DFT results

With DFT (r2SCAN), we obtain for MnFe₅Al₆ [#65] a Fermi-level DOS projected onto Mn 3d orbitals (per eV per Mn atom) of 0.41, a Fermi-level DOS projected onto Fe 3d orbitals (per eV per Fe atom) of 0.50 and a Fermi-level DOS projected onto Al 3p orbitals (per eV per Al atom) of 0.14.
With DFT (r2SCAN), we obtain for Cu₈Ge₃ [#12] a Fermi-level DOS projected onto Cu 3d orbitals (per eV per Cu atom) of 0.11, a Fermi-level DOS projected onto Ge 4s orbitals (per eV per Ge atom) of 0.099 and a Fermi-level DOS projected onto Ge 4p orbitals (per eV per Ge atom) of 0.46.